OFR2 gives neutral antisite In on the Sb sublattice (In_Sb) (next to 3 B) in InB4Sb5 (Cm) (30-atom supercell) a density of states within about 0.4 eV of the Fermi level of 0.148 states/eV per atom.